Within LAK on r2SCAN geometries, an O atom (bonded to 3 Ga and 1 Zn; 3.05 Å from the defect) at an O vacancy (charge +2; the missing O was bonded to 1 In and 2 Ga; nearest metals In at 2.4 Å, Ga at 2.4 Å, Zn at 2.7 Å, Zn at 2.8 Å and Zn at 3.0 Å) in amorphous multicomponent oxide with In, Ga and Zn cations in a mole ratio of 1:2:1 (remark: such values missed their lab check; a learned potential made the glass) is found to have an electric quadrupole coupling constant C_Q of the O-17 nucleus of 3.05 MHz. An O atom (bonded to 1 In and 3 Zn; 2.77 Å from the defect) at interstitial H (charge -1; as H on metal; nearest metals Zn at 1.6 Å, Zn at 1.7 Å, Zn at 2.4 Å, Zn at 2.5 Å and In at 3.1 Å) in amorphous InZnO_x (In/Zn = 1/5) was studied in r2SCAN (remark: such values missed their lab check; a learned potential made the glass; usually not the lowest form at this charge), where its electric quadrupole coupling constant C_Q of the O-17 nucleus equals 3.37 MHz and its electric field gradient asymmetry parameter equals 0.33. Within LAK on r2SCAN geometries, an O atom (bonded to 3 In; 3.51 Å from the defect) at an O vacancy (charge +2; the missing O was bonded to 2 In and 1 Ga; nearest metals Ga at 2.1 Å, In at 2.3 Å, In at 2.4 Å, In at 3.4 Å and In at 3.6 Å) in amorphous In-Ga oxide (In:Ga = 2:1) (remark: such values missed their lab check; a learned potential made the glass) is found to have an electric quadrupole coupling constant C_Q of the O-17 nucleus of 4.12 MHz. An O atom (bonded to 3 Ga and 1 Zn; 3.74 Å from the defect) at interstitial H (charge -1; as H on metal; nearest metals Zn at 1.7 Å, Ga at 1.7 Å, Zn at 2.5 Å, Ga at 2.9 Å and Ga at 3.1 Å) in amorphous GaZnO_x (Ga/Zn = 5/1) was studied in LAK on r2SCAN geometries (remark: such values missed their lab check; a learned potential made the glass; usually not the lowest form at this charge), where its electric quadrupole coupling constant C_Q of the O-17 nucleus equals 3.40 MHz. An O atom (bonded to 3 In and 1 Zn at 2.02 to 2.44 Å) in amorphous InZnO_x (In/Zn = 5/1) (undefected host, quenched structure no. 7) was studied in HSE06 on r2SCAN geometries (remark: such values missed their lab check; a learned potential made the glass; the sign means little, as η is near 1), where its electric quadrupole coupling constant C_Q of the O-17 nucleus equals 2.88 MHz. An O atom (bonded to 4 In at 2.12 to 2.21 Å) in amorphous InZnO_x (In/Zn = 2/1) (undefected host, quenched structure no. 3) was studied in r2SCAN (remark: such values missed their lab check; a learned potential made the glass), where its electric quadrupole coupling constant C_Q of the O-17 nucleus equals 1.79 MHz and its electric field gradient asymmetry parameter equals 0.21. An O atom (bonded to 2 Ga and 1 Zn; 4.00 Å from the defect) at an O vacancy (charge 0; the missing O was bonded to 2 In, 1 Ga and 1 Zn; nearest metals Zn at 1.7 Å, Ga at 1.7 Å, In at 2.4 Å, In at 2.4 Å and Ga at 3.3 Å) in amorphous multicomponent oxide with In, Ga and Zn cations in a mole ratio of 4:1:1 was studied in r2SCAN (remark: such values missed their lab check; a learned potential made the glass), where its electric quadrupole coupling constant C_Q of the O-17 nucleus equals 5.12 MHz and its electric field gradient asymmetry parameter equals 0.66. An O atom (neighbours Ga at 1.88 Å (which has 3 O), Ga at 1.88 Å (4 O), Ga at 1.92 Å (4 O); 2.52 Å from the defect) at an O vacancy holding one H (charge -1; as H on metal; the missing O was bonded to 3 Ga; nearest metals Ga at 1.6 Å, Ga at 2.1 Å, Ga at 2.9 Å, In at 3.1 Å and In at 3.4 Å) in amorphous InGaO_x (In/Ga = 1/2) was studied in LAK on r2SCAN geometries (remark: such values missed their lab check; a learned potential made the glass; metals trap two of the electrons, and in HSE06 such forms are almost never as stable as charge +1; includes a lasting rearrangement of the glass), where its electric quadrupole coupling constant C_Q of the O-17 nucleus equals 5.56 MHz and its electric field gradient asymmetry parameter equals 0.09.